First-principles data

compound & symmetry & system & method & result \\
\hline
diamond cubic Si & Fd-3m & N on Si's site next to Zn on Si's site, charge -1, C3v symmetry & HSE06 at r2SCAN's lattice & ⟨d(N–Si)⟩ (defect N, 3 neighbors, 64-site cell, 1 k-point) 1.862 Å \\
beta-trisilicon tetranitride & - & N self-interstitial, q = -3, C3h & r²SCAN & interatomic distance d_N–Si from the defect N, averaged over 3 adjacent Si atoms 1.741 Å; total spin magnetic moment 0 Bohr magnetons \\
4H-carborundum & - & defect pair of substitutional N on the C site and substitutional S on the C site, 4H structure, net charge +1, Cs-symmetric geometry & HSE06 at r2SCAN's lattice & ⟨d(N–Si)⟩ (defect N, 3 neighbors, 96-site cell, 1 k-point) 1.846 Å \\